First-principles data

Calculations on Sc2MgInN (P4/mmm) with DFT (r2SCAN) yield an unscreened Drude plasma energy of 1.31 eV, a lowest plasmon energy of 13.32 eV, a solar absorptivity of the opaque material of 54 %, a daylight transmission at 10 nm thickness of 26 %, a width of the hyperbolic frequency range of 0.00 eV and an average interband dielectric loss factor ε″ over the 800–2500 nm band of 20.